clean TiN(100), (benzene)(1,3-cyclohexadiene)ruthenium adsorbed on a full inhibitor layer of acetic acid (bound by AcOH → C2H3O2* + ½ H2; 5.6 per nm²), supercell area 1.78 nm², p_gas = 10 Pa by transition-state theory on optB88-vdW//r2SCAN+rVV10 (remark: not checked against measurements; with estimated vibrations) -> log10(θ) at adsorption-desorption equilibrium for the intact molecule, 250 °C, reactions ignored -8.2